Ni2Ge (nickel germanide) (space group P63/mmc), at a pressure of 6 GPa; PBE+SOC; calculated E_gap: 0.00 eV